Sr2PbO4-type Cd2SnO4, beryllium-on-tin substitution, 1 in every 4 substituted by AK13 -> net μ_spin per cell 0.000 μ_B, maximum local spin moment 0.508 μ_B
SrAl2Te4(100) surface (I422, tetragonal), 8.2 Å thick by DFT-PBEsol -> IP 5.61 eV
Sc6Si2C(111) surface (Fm-3m, cubic), 5.0 Å thick by DFT (r2SCAN) -> workfunction 3.81 eV
Pd4AgO8(110) surface (C2/m, monoclinic), 10.4 Å thick by HSE12s -> density of states within about 0.2 eV of the Fermi energy 0.428 states/eV per atom
Cu2Cr3TaS8 (P2/m, monoclinic) by DFT-PBEsol (remark: not the ground state) -> lattice parameter a 5.698 Å, b 6.772 Å, c lattice constant 5.839 Å
Ta6GaSb (Pm-3), neutral Ga vacancy, 32-atom cell by DFT-PBEsol -> density of states within about 0.4 eV of the Fermi energy 1.019 states/eV per atom
Hf4NiPd7Sn4 (P-43m, cubic) by DFT-PBEsol -> density of states within about 0.4 eV of the Fermi energy 0.422 states/eV per atom, max. Γ phonon freq. (computed cell) 179.7 cm⁻¹
fluorite-type AuAl2, manganese-on-aluminum substitution, 1 in every 16 substituted by DFT (r2SCAN) -> density of states within about 0.4 eV of the Fermi energy 0.312 states/eV per atom, near-E_F spin polarization -1.50 %, net μ_spin per cell 4.013 μ_B, maximum local spin moment 4.134 μ_B
Pd2Pt6Si (Immm) by DFT (r2SCAN) -> mass density 17.50 g/cm³, average nearest-neighbor distance ⟨d_NN⟩ 2.700 Å, lattice parameter a 3.901 Å, b 8.239 Å, c lattice constant 8.334 Å, average distance from Pd to its 12 nearest neighbors 2.777 Å
HfRu2Ge (Fm-3m), Sb substituting for Ge, 1 in 8 by PET-MAD-S 1.6 (machine-learned potential) -> ΔE_sub 0.50 eV
LiTaO3(010) surface (Cmcm, orthorhombic), 15.1 Å thick by DFT-PBEsol -> average nearest-neighbor distance ⟨d_NN⟩ 1.881 Å, extent of the slab's atomic coordinates along the surface normal 13.56 Å, minimum interatomic distance 1.784 Å
Sc3Ir2In3(10-10) surface (P-62m, hexagonal), 12.8 Å thick by r2SCAN+D3(BJ)-ATM+SOC -> workfunction 3.54 eV
SrPt2Ge (P63/mmc, hexagonal) by DFT-PBEsol -> B_0 81 GPa
Ni4CuIn (F-43m), neutral H interstitial, 24-atom cell, from the pure elements by hybrid DFT (HSE06) (remark: not the ground state; doubtful: it includes the strain energy of another functional's geometry) -> defect formation energy 0.08 eV
Sc4RhAu2Ag (R-3m, rhombohedral) by DFT-PBEsol -> density of states within about 0.2 eV of the Fermi energy 0.789 states/eV per atom
MnRhPtAl (F-43m), (110) surface, 4.3 Å film by DFT (r2SCAN) -> E_surf 1.78 J/m^2
D019 MoCo3, manganese-on-molybdenum substitution, 1 in every 6 substituted by DFT-PBEsol -> density of states within about 0.4 eV of the Fermi energy 1.074 states/eV per atom, near-E_F spin polarization 14.30 %, net μ_spin per cell 5.917 μ_B, maximum local spin moment 1.819 μ_B
Cu2ZnSnS4 (P-42c, tetragonal), indium-on-tin substitution, 1 in every 4 substituted by SCAN+rVV10 -> computed largest energy gap near the Fermi level 0.460 eV, computed electronic gap between occupied and empty levels 0.000 eV
ordered AlP0.25Sb0.75 (R3m, rhombohedral), neutral missing phosphorus atom, calculated in a cell of 32 atoms by DFT (r2SCAN) -> mean outward displacement of first-shell atoms from the defect site -0.073 Å, largest displacement of a host atom 0.798 Å
Ru4RhAl5 (P4/m), (101) surface, 10.8 Å film by DFT (r2SCAN) -> density of states within about 0.2 eV of the Fermi energy 0.742 states/eV per atom
ScTiNi2 (P4/mmm, tetragonal), platinum-on-nickel substitution, 12.5% Pt-doped by DFT (r2SCAN) -> lattice parameter a 3.062 Å, c lattice constant 6.345 Å, average distance from the impurity site to the 13 nearest atoms 2.846 Å, per-atom volume change ΔV/V_0 2.070 %
LaYFe2CGe2 (Cm, monoclinic) by hybrid DFT (HSE06) -> density of states within about 0.4 eV of the Fermi energy 0.344 states/eV per atom
B2 VRu (Pm-3m) by OFR2 -> computed band gap 0.00 eV; vs expt.: band gap 0 eV (CsCl type, a metal, no gap)
PbMnBr4 (P2/m, monoclinic), two-dimensional structure, 3L by r2SCAN+rVV10 -> total magnetic moment per atom 0.83 μB/atom
HfTi4C2N3 (R3m, rhombohedral), sulfur-on-carbon substitution (next to 6 Ti), 1 in every 8 substituted by DFT-PBEsol -> ΔE_sub 0.14 eV
rock-salt ThC (Fm-3m, cubic) by PBEsol+SOC -> density of states within about 0.2 eV of the Fermi energy 0.607 states/eV per atom, ⟨v_F⟩ 3.461 10⁵ m/s
Sc4NS (C2/m, monoclinic), carbon-on-sulfur substitution, 1 in every 6 substituted by DFT-PBEsol -> density of states within about 0.4 eV of the Fermi energy 0.669 states/eV per atom
Na2PuCl6 (C2/m, monoclinic) by PBEsol+SOC -> maximum local spin moment 3.836 μ_B, largest single-atom μ_orb (magnitude) 2.926 μ_B
Zr4AuAs(101) surface (P4/mcc, tetragonal), 4.2 Å thick by SevenNet-0 (machine-learned potential) -> E_surf 1.32 J/m^2
Al2GeO5(001) surface (Cmcm, orthorhombic), 9.4 Å thick by DFT-PBEsol -> computed minimum direct energy gap 3.881 eV
orthorhombic YNiO3 perovskite(100) surface, 8.2 Å thick by DFT (r2SCAN) -> IP 5.74 eV
ordered AlP0.8Sb0.2 (Cm, monoclinic), gallium-on-aluminum substitution (site 5 of 5), 1 in every 25 substituted by hybrid DFT (HSE06) (remark: doubtful: it includes the strain energy of another functional's geometry) -> ΔE_sub 0.26 eV